DFT results

When the (10-10) surface of HfTaN2 [P-3m1] (5.2 Å film) is calculated with r²SCAN+SOC, the work function is 4.26 eV.
When RuV₈ (110) [I4/mmm] (18.8 Å thick film) is calculated with r²SCAN+SOC, the surface energy is 2.94 J/m2.
When Fe₆UGe₆ [P6/mmm] is calculated with rev-vdW-DF2, the density of states within about 0.4 eV of the Fermi level is 1.266 states/eV per atom, the spin polarisation near the Fermi level is -13.44 % and the largest spin moment on one atom is 1.352 μB.
When Nb2Te3 [C2/m] is calculated with v2-sregTM, the density of states within about 0.2 eV of the Fermi level is 0.615 states/eV per atom.